| compound | system | method | remark | binding energy of occupied level 31, counted from the highest, with levels of like energy grouped [eV] | binding energy of occupied level 32, counted from the highest, with levels of like energy grouped [eV] | binding energy of occupied level 33, counted from the highest, with levels of like energy grouped [eV] | binding energy of occupied level 34, counted from the highest, with levels of like energy grouped [eV] | binding energy of occupied level 35, counted from the highest, with levels of like energy grouped [eV] | binding energy of occupied level 36, counted from the highest, with levels of like energy grouped [eV] |
|---|---|---|---|---|---|---|---|---|---|
| gaseous Ni(allyl)(hfac) | name: (allyl)(hexafluoroacetylacetonato)nickel | G0W0@ωB97X-D3(BJ)//ωB97X-D3(BJ) | not checked against measurements | 22.4 | 23.7 | 24.6 | 25.5 | 26.2 | 32.6 |